Cd2SnZn2Te5 (space group Imm2) by MACE-MPA-0 (machine-learned potential) => formation energy per atom -0.37 eV/atom